We ran DFT-LDA on the (100) surface of monoclinic GaAlO3 (C2/m) (17.3 Å film) and found that its mean distance to the nearest neighbour is 1.830 Å, its distance between the film's outermost nuclei is 15.53 Å and its shortest distance between two atoms is 1.798 Å. We ran PET-OMat-S (machine-learned potential) on the (11-20) surface of SrGe2 (P-3m1) (8.2 Å film) and found that its surface energy is 0.64 J/m2. We ran WC on Mg3ZnSe3S (Amm2) (remark: doubtful: it includes the strain energy of another functional's geometry) and found that its energy of mixing from Mg3ZnS4 and Mg3ZnSe4 in the Cmmm structure is 10.25 meV/atom. When an yttrium atom occupying a zirconium lattice site in ordered Hf0.5Zr0.5O2 (Pmmn) (1/8 substitution) is calculated with MACE-MPA-0+D3(BJ) (machine-learned potential), the substitution energy is 1.21 eV.